Task: estimate the r²SCAN result for an In atom (bonded to 5 O; 3.66 Å from the defect) at an O vacancy holding one H (charge +1; as H on metal; the missing O was bonded to 2 In and 2 Ga; nearest metals Ga at 1.9 Å, Ga at 2.4 Å, In at 2.4 Å, In at 2.8 Å and In at 3.4 Å) in In-Ga-Zn oxide (amorphous, 2:3:1 metal atomic ratio) (remark: not checked against measurements; a learned potential made the glass; without the cell's charged background, about 0.2 eV higher per unit of positive charge; with the core hole its sign may differ).
Answer: In 1s binding energy shift in the initial-state approximation, relative to the In mean in the pristine film 0.16 eV and ΔEB(In 1s, initial state) with respect to the same site in the defect-free cell -0.03 eV